We ran r2SCAN+rVV10 on the etch step (*O)3Si(OH) + H2O(g) → (*O)2Si(OH)2 + *OH (H2O breaking the Si-O back bond, with a neighbouring group of the surface as the proton's relay) on α-cristobalite SiO2(101) with 4.9 single silanols per nm² (1.63 nm² cell) and found that its Si-O distance at the transition state (a bond that the reaction forms) is 1.80 Å, its O-H distance at the transition state (a bond that the reaction forms, shorter of two) is 1.09 Å, its O-H distance at the transition state (a bond that the reaction forms, longer of two) is 1.31 Å, its O-H distance at the transition state (a bond that the reaction breaks, shorter of two) is 1.12 Å, its O-H distance at the transition state (a bond that the reaction breaks, longer of two) is 1.41 Å and its scissile Si–O bond length in the transition structure is 1.90 Å.